Calculated properties

gaseous WCl5(NEt2), name: pentachloro(diethylamido)tungsten
functional: ωB97X-D3(BJ)
shortest W-Cl distance (center to ligand): 2.299 Å
longest W-Cl distance (center to ligand): 2.324 Å
W-N distance: 1.914 Å
smallest Cl-W-Cl angle: 89 degrees
largest Cl-W-Cl angle: 178 degrees
smallest Cl-W-N angle: 91 degrees